{"formula": "MnFeCoPd", "sg": "P4mm", "case": "neutral Co vacancy, 32-atom cell", "xc": "r2SCAN", "density of states N(E) averaged over approximately E_F ± 0.4 eV [states/eV per atom]": 0.659, "spin polarization near E_F [%]": -48.06, "total spin magnetic moment of the cell [μB]": 66.1, "largest single-site spin moment (m_max) [μB]": 3.607}
{"formula": "HfTa₂WSi₂ (hafnium tantalum tungsten silicide)", "sg": "Fmm2, #42", "xc": "SCAN+rVV10", "average volume per atom [Å^3/atom]": 15.8}
{"formula": "Ag2InSe2S", "sg": "Cc", "case": "Cd substituting for In, 1 in 6", "xc": "PBEsol", "energy of substitution [eV]": 0.80}
{"formula": "Sc2As", "sg": "P4/nmm", "case": "(001) surface, 7.4 Å film", "xc": "HSE06", "density of states N(E) averaged over approximately E_F ± 0.2 eV [states/eV per atom]": 0.752}